Simulation summary

monoclinic ordered Mg0.25Cd0.5Zn0.25Te0.25S0.75 in No. 8 was studied in HSE06 hybrid DFT, where its mixing energy relative to MgCd2ZnTe4 and MgCd2ZnS4 in the P-42m structure equals 38.97 meV per atom. Within HSE06 hybrid DFT, orthorhombic ordered Mg0.25Cd0.5Zn0.25Te0.5S0.5 in No. 35 is found to have a mixing energy relative to MgCd2ZnTe4 and MgCd2ZnS4 in the P-42m structure of 48.17 meV per atom.